crystal & case & functional & defect magnetic moment μ in the q = +2 state [μB] & defect magnetic moment μ in the q = +1 state [μB] & defect magnetic moment μ in the q = 0 state [μB] & defect magnetic moment μ in the q = -2 state [μB] \\
\hline
monoclinic HfO2 & Y at the Hf position complexed with an interstitial Cu atom & HSE & 0 & 1 & 0 & 0 \\